Formula; Space group; Method; Specific surface energy [J/m²]
ZnKAs(0001); P6₃/mmc; DFT (r2SCAN); 0.5